Simulation summary

At the r2SCAN level, the (105) surface of Fe3Co4 in I4/mmm shows an E_surf of 2.84 J/m2.
At the r²SCAN+U level, the (110) surface of TbRhO3 in Pnma shows an E_surf of 2.04 J/m2.
At the r2SCAN level, a (301)-oriented surface of Al3 Ta1 Zr4 in I4/mcm shows an E_surf of 2.01 J/m2.
According to r2SCAN, the (111) surface of C15 TaV2 in Fd-3m has an E_surf of 2.92 J/m2.